First-principles data

According to HSE03, Sr2IrAuC (space group P4/mmm) has a density of states within about 0.4 eV of the Fermi level of 0.310 states/eV per atom.

At the MS2 level, SbTeSe(100) surface (space group C2/m) (6.3 Å slab) (remark: doubtful: it includes the strain energy of another functional's geometry) shows a surface energy of 0.17 J/m2.